First-principles data

SrCu2GeS4 (space group P3221) by r2SCAN meta-GGA (remark: signs depend on the cell's orientation) => ionic Pockels coefficient r11 -0.60 pm/V, ionic Pockels coefficient r41 0.18 pm/V
monoclinic Ca5MgTe6 (space group C2/m), 300 K by r2SCAN+rVV10 => a-axis phonon thermal conductivity κph 4.9 W/m-K, lattice thermal conductivity κl in the b direction 4.6 W/m-K, lattice thermal conductivity along the c axis 4.8 W/m-K